non-crystalline In–Ga–Zn oxide with [In]:[Ga]:[Zn] = 2:1:3, In atom (bonded to 5 O; to 6 O without the defect; 2.54 Å from the defect) at an O vacancy (charge +2; the missing O was bonded to 1 In and 3 Zn; nearest metals Zn at 1.9 Å, Zn at 2.1 Å, In at 2.5 Å, Zn at 2.6 Å and Zn at 3.1 Å); r2SCAN (remark: not checked against measurements; a learned potential made the glass; without the cell's charged background, about 0.2 eV higher per unit of positive charge; with the core hole its sign may differ); initial-state In 1s core-level binding energy shift relative to the In average in the defect-free film: -0.29 eV; defect-induced initial-state shift in the In 1s binding energy of the same atom: 0.39 eV
titanium(IV) carbide (TiC) [Fm$\bar{3}$m], helium trapped by the titanium vacancy, He at Ti vacancy, 5 Ti and 14 C neighbours, host C displaced off lattice sites, vacancy formation included, He gas and elemental Ti references; PBEsol on rescaled r²SCAN geometries (remark: not checked against measurements); heat of solution without zero-point correction: 7.38 eV; dissolution energy with r2SCAN zero-point correction: 7.44 eV
monoclinic gallia, substitutional lithium impurity at the gallium site paired with a substitutional indium impurity at the gallium site, charge -1, spin 1/2, on the Ga site with 4 O at a mean 1.84 Å and the Ga site with 6 O at a mean 2.00 Å, about C1 symmetry, nucleus: O with 1 Ga at 1.98 Å, 1 Li at 2.00 Å and 1 In at 2.17 Å, with the most spin; HSE06; Fermi contact hyperfine coupling a$_{iso}$ of ¹⁷O: -45.1 MHz; electron–nuclear dipolar coupling constant T for ¹⁷O (A∥ = A$_{iso}$ + 2T): -132 MHz; nuclear quadrupole coupling constant of ¹⁷O: -14.4 MHz; EFG asymmetry parameter η: 0.17; integrated spin magnetization in the atom's Voronoi volume: 0.899 electrons; PAW-sphere s spin population of the atom: 0.012 electrons
isolated Co adatom at the A-type step (square microfacet) of Ru(0001); transition-state theory on r²SCAN+rVV10 with PBEsol's prefactor (remark: this method missed its lab check on barriers; the program warned about an electronic state; the slab's magnetism may be an artefact; the prefactor is assumed, and may be tenfold off); frequency per pathway of exchange descent at the step edge at 25 °C: 160 s⁻¹; frequency per pathway of exchange descent at the step edge at 100 °C: 19000 s⁻¹; frequency per pathway of exchange descent at the step edge at 250 °C: 4.5e+06 s⁻¹; frequency per pathway of exchange descent at the step edge at 400 °C: 9.2e+07 s⁻¹
reaction MoH2Cp2(g) + 3 SiH3Cl(g) → MoSi2(s) + cyclo[CH(SiCl3)CHCHCHCH](g) + CpH(g) + 5 H2(g); ωB97M(2) with measured sublimation enthalpies and rev-vdW-DF2's formation energy of the solid (remark: the same calculation in ωB97M-V missed its lab check); reaction enthalpy at 298 K: -1.91 eV
the second intermediate in the aqueous cleavage of the Ge-Ge bond of Ge(OH)F2-GeH3 (a cluster model of germanium) by OH⁻, 3 further explicit waters, etchant at 1 mol/L, associative path; at this point: with the bond broken and a new group on the center; ωB97M-V/SMD//B3LYP-D4; net atomic charge of the germanium centre from intrinsic atomic orbitals: 1.89 e; IAO charge on the leaving Ge: -0.34 e
short-circuited W(110)/Hf$_{0.5}$Zr$_{0.5}$O$_2$(001)/W(110) capacitor with a polar Pca2_1 film, 8 cation planes thick, ordered alloy, bcc W strained to fit the film, abrupt single-domain model, polarization counted from cubic fluorite, with 1 O added for each outermost cation at its top interface, at the top electrode; TASK on r²SCAN+rVV10 geometries (remark: the same calculation in r2SCAN+rVV10 missed its lab check; includes any change in the interface's bonding); n-type Schottky barrier for P away from the electrode relative to P toward it: 0.73 eV
gas-phase ligand exchange Pt(CH3)3Cp + AlCl3 → Pt(CH3)3Cl + AlCpCl2; PW6B95-D3(BJ)//ωB97X-D3(BJ) (remark: not checked against measurements); heat of reaction ΔH at 298 K: 84.3 kJ/mol